At the r²SCAN level, the 99 O atoms in amorphous indium gallium zinc oxide with an atomic ratio of In:Ga:Zn = 2:1:1 (defect-free quenched configuration #4) (remark: not checked against measurements; a learned potential made the glass) shows a mean initial-state O 1s binding-energy shift (of the 4 bonded to 1 In, 1 Ga and 1 Zn, relative to the mean of all) of -0.28 eV and a mean initial-state O 1s binding-energy shift (of the 5 bonded to 1 In, 1 Ga and 2 Zn, relative to the mean of all) of 0.22 eV.
At the r²SCAN level, the 11 non-hydroxyl O atoms (those within 4 Å of the defect) at interstitial H (charge -1; as a hydroxyl; nearest metals Zn at 2.3 Å, Zn at 2.4 Å, In at 2.5 Å, Zn at 2.8 Å and Zn at 3.1 Å) in amorphous indium gallium zinc oxide with an atomic ratio of In:Ga:Zn = 1:1:2 (remark: not checked against measurements; a learned potential made the glass; metals trap two of the electrons, and in HSE06 such forms are almost never as stable as charge +1; without the cell's charged background, about 0.2 eV higher per unit of positive charge) shows a mean initial-state O 1s binding-energy shift (relative to the same atoms without the defect) of -0.17 eV.
At the r²SCAN level, the 96 O atoms in amorphous indium gallium zinc oxide with an atomic ratio of In:Ga:Zn = 4:2:3 (defect-free quenched configuration #1) (remark: not checked against measurements; a learned potential made the glass) shows a mean initial-state O 1s binding-energy shift (of the 6 bonded to 1 In, 1 Ga and 2 Zn, relative to the mean of all) of 0.09 eV and a mean initial-state O 1s binding-energy shift (of the 4 bonded to 1 In and 3 Zn, relative to the mean of all) of 0.21 eV.
According to r²SCAN, the 15 O atoms (those within 4 Å of the defect) at an O vacancy holding two H (charge 0; as two H on metals; the missing O was bonded to 2 In, 1 Ga and 1 Zn; nearest metals Ga at 1.7 Å, Zn at 2.0 Å, In at 2.2 Å, In at 2.6 Å and Zn at 3.3 Å) in a-InGaZnO4 (cooling rate 3 K/ps) (remark: not checked against measurements; a learned potential made the glass) has a mean initial-state O 1s binding-energy shift (relative to the same atoms without the defect) of 0.08 eV.
At the r²SCAN level, the 11 O atoms (those within 4 Å of the defect) at interstitial H (charge -1; as H on metal; nearest metals Zn at 1.7 Å, Zn at 1.8 Å, Zn at 2.4 Å, Zn at 2.6 Å and Zn at 2.6 Å) in amorphous indium gallium zinc oxide with an atomic ratio of In:Ga:Zn = 1:1:4 (remark: not checked against measurements; a learned potential made the glass; usually not the lowest form at this charge; without the cell's charged background, about 0.2 eV higher per unit of positive charge) shows a mean initial-state O 1s binding-energy shift (relative to the same atoms without the defect) of -0.14 eV.
At the r²SCAN level, the 11 non-hydroxyl O atoms (those within 4 Å of the defect) at interstitial H (charge +1; as a hydroxyl; nearest metals In at 2.7 Å, In at 2.8 Å, In at 3.1 Å, In at 3.2 Å and In at 3.2 Å) in a-In2O3 (remark: not checked against measurements; a learned potential made the glass; includes a lasting rearrangement of the glass; without the cell's charged background, about 0.2 eV higher per unit of positive charge) shows a mean initial-state O 1s binding-energy shift (relative to the same atoms without the defect) of 0.11 eV.
At the r²SCAN level, the 10 O atoms (those within 4 Å of the defect) at an O vacancy holding one H (charge -1; as H on metal; the missing O was bonded to 1 In and 2 Ga; nearest metals Ga at 1.9 Å, Ga at 2.1 Å, In at 2.2 Å, In at 3.5 Å and Ga at 3.7 Å) in amorphous In-Ga oxide (In:Ga = 1:1) (remark: not checked against measurements; a learned potential made the glass; metals trap two of the electrons, and in HSE06 such forms are almost never as stable as charge +1; without the cell's charged background, about 0.2 eV higher per unit of positive charge) shows a mean initial-state O 1s binding-energy shift (relative to the same atoms without the defect) of -0.16 eV.
At the r²SCAN level, the 9 O atoms (those within 4 Å of the defect) at interstitial H (charge -1; as H on metal; nearest metals Zn at 1.6 Å, Zn at 1.7 Å, Ga at 2.3 Å, Zn at 2.9 Å and Zn at 3.0 Å) in amorphous indium gallium zinc oxide with an atomic ratio of In:Ga:Zn = 1:3:6 (remark: not checked against measurements; a learned potential made the glass; usually not the lowest form at this charge; without the cell's charged background, about 0.2 eV higher per unit of positive charge) shows a mean initial-state O 1s binding-energy shift (relative to the same atoms without the defect) of 0.07 eV.